{"formula": "Au4Pd7Mg", "sg": "P-1", "xc": "r²SCAN", "mean atomic volume [A^3/atom]": 16}
{"formula": "Nd5Sb3", "sg": "P6_3/mcm", "xc": "r2SCAN+rVV10", "mean atomic volume [A^3/atom]": 30}